First-principles data

| formula | case | functional | remark | log10 of the uptake selectivity for W(110) over SiO2 (ratio of rates) at 150 °C | log10 of the uptake selectivity for W(110) over SiO2 (ratio of rates) at 250 °C | log10 of the uptake selectivity for W(110) over SiO2 (ratio of rates) at 350 °C |
|---|---|---|---|---|---|---|
| bare W(110) versus amorphous SiO2 with 4.1 OH per nm² | initial uptake of (cyclopentadienyl)tris(dimethylamido)hafnium after the inhibitor hexafluoroacetylacetone (enol) (100 Pa; a layer with a one-molecule gap in each cell wherever it stays), precursor at 10 Pa | transition-state theory on optB88-vdW//r2SCAN+rVV10 (no better than guessing on published processes) | r2SCAN+rVV10 missed its lab check on sticking probabilities; first steps on ideal surfaces, not a film's selectivity; one patch of a glass that a learned potential made; the slab has a lower form; this approach missed its lab check on selectivity; uptake on W(110) may be too high | 0.0 | 0.0 | -0.4 |